DFT results

RPBE on rescaled r2SCAN geometries gives P_{i} diffusion in orthorhombic Ni2Si (Pnma, No. 62) (resting state: P_Si + kicked-out Si) (remark: not checked against measurements; the lowest interstitial has a host atom off its site, which may take a high barrier to reach; in the undisturbed crystal it would dissolve less, bind to vacancies more strongly and perhaps move faster; the small cell strains the saddle, raising its energy; reaching this path from the most stable site may cost more) a classical migration barrier in the [010] direction (no zero-point correction) of 0.62 eV and an activation energy for migration parallel to [010] including r2SCAN zero-point energy of 0.60 eV.
DFT-r2SCAN predicts that an O atom (neighbours Zn at 1.94 Å (which has 4 O), Zn at 1.95 Å (4 O), Zn at 1.97 Å (4 O), Zn at 2.09 Å (4 O); 2.63 Å from the defect) at interstitial H (charge -1; as H on metal; nearest metals Zn at 1.8 Å, Zn at 1.8 Å, Zn at 2.6 Å, Zn at 2.8 Å and Zn at 2.8 Å) in a-Ga-Zn-O (cation ratio Ga:Zn = 1:5) (remark: not checked against measurements; a learned potential made the glass; usually not the lowest form at this charge; without the cell's charged background, about 0.2 eV higher per unit of positive charge; with the core hole its sign may differ) has an O 1s binding energy shift without final-state effects, relative to the O average in the defect-free film of -0.61 eV and an initial-state O 1s core-level shift (CLS) from the same atom's binding energy in the pristine structure of -0.37 eV.
r2SCAN+rVV10 on rev-vdW-DF2 geometries gives an ordered monolayer of the carboxylic acid C7H6O2 (R-COOH → RCOO* + H*, R = phenyl, H* on a surface anion) on bare (10-10)-oriented AlN surface (4.32 molecules/nm², 2 per cell) (remark: this kind of calculation missed its lab check; such changes were mostly too negative) a change in work function after coating, taken as the vacuum-level step with band bending neglected of -1.28 eV.
PBEsol on rescaled r2SCAN geometries predicts that a free-standing 1.06 nm thick (110) film of AuAl2 (Fm-3m) (5 atomic layers) has a g(EF), electronic density of states per atom at the Fermi level of 0.403 states/(eV atom).
optB86b-vdW on r2SCAN geometries gives Na solute in hexagonal TaN (P-62m, No. 189) (chemical-potential range limited by precipitation of the pure elements or by vacancies forming spontaneously, without other compounds as competing phases) (remark: the same calculation in r2SCAN missed its lab check; may not be converged with the cell's size; this route is in doubt) a Ta-rich equilibrium activation enthalpy of diffusion via V_Ta, with its most stable site as the zero of energy of 7.30 eV and an equilibrium Ea for Ta-vacancy-assisted diffusion from the ground-state site, N-rich of 4.62 eV.
B2GP-PLYP-D3(BJ)//ωB97X-D3(BJ) predicts that electron-impact cracking of Fe(CO)4(PF3) gas to Fe(CO)3(PF3)⁺ + CO + 2e⁻ (remark: not checked against measurements; the double hybrid and the other functionals disagree; a ground state's spin is unsure) has a 0 K thermochemical limit for the reaction of 11.06 eV.
DFT-HSE06 predicts that interstitial oxygen near the HfO2/Si(001) heterointerface (0.9 Å deep on the Si side of interface 2, lower Si(001)/HfO2, 2 Si bonds at q = 0, 2 Si bonds at q = -2) (remark: one site in one model; one charge is only metastable; its rebonding leaves an atom further out short of a bond; this method missed its lab check; includes rebonding) has a ΔQ = (Σ mi ΔR_i²)^½ between charge states 0 and -1 of 10.9 amu^½ Å.
PBEsol on r2SCAN geometries predicts that Ge on Si's site in RhSi (Pnma) (rich limits set by the pure elements or spontaneous vacancies, ignoring other compounds) (remark: not checked against measurements) has a defect formation energy of dissolved Ge, Rh-rich chemical potentials, bulk Ge reference of -1.10 eV and a defect formation energy of dissolved Ge, Si-rich chemical potentials, bulk Ge reference of 0.67 eV.
harmonic transition-state theory on r2SCAN+rVV10//rev-vdW-DF2 gives the reaction Al(N(CH3)2)(Me-amd)* → Al(N(CH3)2)* + Me-amd* on Al/Cu-terminated θ-CuAl2(101) (Me-amd: N,N'-dimethylacetamidinate) (remark: the same calculation in rev-vdW-DF2 missed its lab check on barriers; the saddle has no imaginary mode on a rigid slab) a log10 of the forward rate coefficient in s⁻¹ at 200 °C of -2.1, a log10 of the forward rate coefficient in s⁻¹ at 300 °C of 0.1, a log10 of the forward rate coefficient in s⁻¹ at 400 °C of 1.7 and a log10 of the reverse rate constant in s⁻¹ at 300 °C, per site at unit coverages of 5.7.
DFT-HSE06 gives V_As+H near the interface of Al2O3 and As-terminated In0.5Ga0.5As(001) (1.1 Å into the In0.5Ga0.5As from its upper (001) interface with Al2O3, arsenic-terminated (interface 1)) (remark: one site in one model) a net spin moment, q = +1 of 1 μ_B, a distance from the H atom to its nearest bonded neighbor, Ga, in the +1 charge state of 1.606 angstrom, an intrinsic atomic orbital (IAO) partial charge of H in charge state +1 of -0.12 e and a largest Hirshfeld atomic magnetic moment, on In, in charge state +1 of 0.35 μ_B.
DFT-PBEsol gives Mn segregated to the coincidence interface between Mo(110) and Ti(0001) (areal solute density 1/1.05 nm⁻², commensurate 15:14 surface cells, θ = 0.4°, ε(Ti) = 1.4%, -0.6%) (remark: the same calculation in r2SCAN missed its lab check; an idealized interface, with no sites tried inside the Ti; the partner has distorted) a Rice-Wang strengthening energy per solute atom (positive = strengthening, negative = embrittling), solute remaining on the Ti surface of 2.34 eV.
harmonic transition-state theory on r2SCAN+rVV10//rev-vdW-DF2 predicts that the reaction CoCp(CO)2* → Co(cyclo[CCHCHCHCH])(CO)2* + H* on Si-terminated CoSi2(111) precovered with 3.4 (Cp) per nm² (periodic surface cell of 1.49 square nanometres) (remark: the same calculation in rev-vdW-DF2 missed its lab check on clean surfaces' barriers; the barrier may be far too high, as the path may not begin at the reactant's lowest pose; the surface itself rearranges; the layer rearranges into a higher form than its reference, and a lower one may exist; the search may have missed a lower arrangement of the layer; may be too fast, as any rise to the separated fragments isn't counted) has a log10 of the forward rate coefficient in s⁻¹ at 200 °C of -7.9, a log10 of the forward rate coefficient in s⁻¹ at 300 °C of -4.9, a log10 of the forward rate coefficient in s⁻¹ at 400 °C of -2.7 and a common logarithm of the reaction probability per surface collision from the gas phase at 300 °C, layer blocking not included of -15.7.